Simulation summary

At the DFT (r2SCAN) level, La3VN5 [I4/mcm, no. 140] shows an electrons per atom (filled shells, N 2p) of 3.9 and a band centre from the Fermi level (filled shells, N 2p) of -1.84 eV.
At the DFT (r2SCAN) level, Ca2Zn4Ge3Si [P-4m2, no. 115] shows a volume of 18.8 Å³ per atom.